DFT results

r2SCAN+rVV10 predicts that La2SiO5(100) covered by CaO(100) has an ideal work of separation (W_sep) of 0.811 J/m2, a shortest interatomic distance across the interface of 2.40 angstrom and a potential step due to the interface dipole of -0.196 eV.
r²SCAN predicts that TiAl deposited on AlSb(001) has a specific interfacial energy of 0.981 J/m2.
HSE06 + spin-orbit coupling gives the Ga0.5In0.5As/In0.4375Al0.5625As0.875Sb0.125 heterojunction, (001) orientation, at the in-plane lattice constant of InAs0.3125P0.6875 a CBO (In0.4375Al0.5625As0.875Sb0.125 − Ga0.5In0.5As) of 0.571 eV, a VBO (Ga0.5In0.5As − In0.4375Al0.5625As0.875Sb0.125) of 0.151 eV, a theoretical band gap of Ga0.5In0.5As of 0.530 eV and a theoretical band gap of In0.4375Al0.5625As0.875Sb0.125 of 1.25 eV.
r2SCAN+rVV10 with HSE06 band edges gives Pm-3m KZnF3(100) on I4/mmm K2HgO2(001) a VBO (KZnF3 − K2HgO2) of -0.804 eV and a CBO (KZnF3 − K2HgO2) of 2.29 eV.
r2SCAN+rVV10 gives InZrTe [P4/nmm] (partner: SrTiO3(001)) an adhesion energy per unit area on SrTiO3(001) at the r²SCAN+rVV10 level of 0.55 J/m2 and a wetting ratio W_ad/2γ with SrTiO3(001) (r²SCAN+rVV10) of 0.45.
r²SCAN predicts that AlN0.27O1.09 on 4H-SiC (remark: a learned potential made the glass) has a density of the dielectric of 2.88 g cm⁻³ and an ε_inf (insulator) of 2.95.
r2SCAN+rVV10 with HSE06 band edges predicts that InGaAs2(100) [zincblende (110)]/ScAlN2(010) [wurtzite (10-10)] has a VBO (InGaAs2 − ScAlN2) of 1.77 eV and a CBO (InGaAs2 − ScAlN2) of -1.88 eV.
HSE06 + spin-orbit coupling gives the MgS/Zn0.0625Mg0.9375S0.6875Te0.3125 heterojunction, (001) orientation, at the in-plane lattice constant of GaAs a CBO (Zn0.0625Mg0.9375S0.6875Te0.3125 − MgS) of -0.136 eV, a theoretical band gap of MgS of 4.53 eV and a theoretical band gap of Zn0.0625Mg0.9375S0.6875Te0.3125 of 2.53 eV.
r2SCAN+rVV10 with HSE06 band edges predicts that YAlO3(100)/cubic C(100) has a VBO (YAlO3 − C) of -2.43 eV and a CBO (YAlO3 − C) of -0.381 eV.
a dielectric-dependent hybrid + spin-orbit coupling predicts that the LaInO3/PbSnO3 heterojunction, (001) orientation, at the in-plane lattice constant of PbSnO3 (remark: this method failed a lab check: barrier for electrons) has a CBO (PbSnO3 − LaInO3) of -1.36 eV.
r²SCAN predicts that the (1-20) surface of NbW9 [P-1] has a workfunction of 4.77 eV.
r2SCAN+rVV10 with HSE06 band edges gives MgO(100)/Li2S(111) a VBO (MgO − Li2S) of -1.12 eV and a CBO (MgO − Li2S) of 1.25 eV.